First-principles data

LuPPt(11-20) (space group P-6m2), 6.1 Å thick by r2SCAN+SOC => N(E) within ~0.2 eV of EF 0.312 states/eV per atom
rock-salt InSe (space group Fm-3m), (001) surface, 17.4 Å film by GGA-PBEsol => N(E) within ~0.2 eV of EF 0.425 states/eV per atom
lanthanum platinum borocarbide(100) (space group I4/mmm), 5.8 Å thick by r2SCAN+SOC => N(E) within ~0.2 eV of EF 0.481 states/eV per atom
AlAu2(010) (space group Cmc21), 4.4 Å thick by r²SCAN => N(E) within ~0.2 eV of EF 0.298 states/eV per atom